Simulation summary

ZrSiO4 in I41/amd, interstitial Mg
functional: r2SCAN meta-GGA
remark: this charge state isn't settled
shortest Mg–O bond length, q = -1: 1.87 Å